We ran r2SCAN+rVV10 on the band of the O-H stretch of hydrogen-bonded OH bonded to Si (mixed with the O-H stretch of hydrogen-bonded OH bonded to Ge; the lower in wavenumber of 2 such; one mode per cell) at the reacting site before the step Ge-O-H* + Hf(NMe2)4 → Ge-O-Hf(NMe2)3* + HNMe2 (earlier: GeCl4 binds at O-H and loses Cl as HCl, then H2O replaces the grafted group's Cl with OH, releasing HCl (three times)) on α-cristobalite SiO2(101) with 4.9 single silanols per nm² (1.6 nm² cell) (remark: not checked against measurements) and found that its integrated IR absorption intensity per cell, polarised along the surface normal is 97 km/mol.